With r2SCAN ΔSCF on r2SCAN+rVV10 geometries, we obtain for an O atom (bonded to C, and to Si of the surface) of intact adsorbed butanal on dehydrated amorphous SiO$_2$ with strained, exposed Si sites and 1.4 free OH/nm² (surface coverage 0.69 nm⁻²) (remark: its lab check passed, but had no case like this; one small patch, and a learned potential made the glass; the surface is metastable, as it has a lower form; at best metastable, as a reacted form is lower) an initial-state term of ΔE$_B$(O 1s) relative to the substrate line of 2.65 eV.
With ωB97M-V//ωB97X-D3(BJ), we obtain for the gas-phase dissociation BMe2(OiPr) → BMe2 + OiPr (remark: not checked against measurements) a BDE(0 K) of 5.93 eV.